compound; symmetry; system; functional; remark; result
non-crystalline In-Ga oxide of metal composition In:Ga = 2:1; -; 24 Ga atoms, quenched structure 5, no defects; LAK on r2SCAN geometries; "such values missed their lab check; a learned potential made the glass"; "absolute gallium-71 quadrupolar coupling C_Q averaged over all gallium atoms 18.2 MHz; mean absolute ⁷¹Ga C_Q of the 10 GaO4 sites 20.2 MHz; mean absolute ⁷¹Ga C_Q of the 13 GaO5 sites 17.1 MHz"
rhombohedral perovskite lanthanum aluminium oxide; -; Fe_Al defect, total magnetic moment 3 μB for q = +2 and 2 μB for q = +1; DFT-r2SCAN; the spin is unsure; "mass-weighted displacement ΔQ between charge states +2 and +1 1.31 amu^½ Å; largest atomic displacement between the +2 and +1 charge states 0.05 Å"
amorphous oxide with a metal composition of In:Ga:Zn = 10:1:1; -; "O atom (bonded to 2 In and 1 Ga; 2.77 Å from the defect) at an O vacancy holding two H (charge +2; as one H on metal and a hydroxyl; the missing O was bonded to 2 In and 1 Ga; nearest metals Ga at 1.8 Å, In at 2.0 Å, In at 2.3 Å, In at 3.2 Å and In at 3.5 Å)"; DFT-r2SCAN; "not checked against measurements; a learned potential made the glass; without the cell's charged background, about 0.2 eV higher per unit of positive charge; with the core hole its sign may differ"; "O 1s XPS binding energy shift (initial-state approximation) referenced to the mean of all O sites in the defect-free film 0.26 eV; initial-state chemical shift of the O 1s XPS binding energy from the same atom's defect-free value 0.21 eV"
luzonite Ga3AlAs4; P-43m; Ge on Al's site, an ordered alloy, with the pure elements as reservoirs; DFT-HSE06; not checked against measurements; "defect formation energy E^f for a mid-gap Fermi level 1.41 eV; ground-state defect charge for EF − EV = Eg/2 1 e; formation energy (charge +1, Fermi level at VBM) 0.57 eV"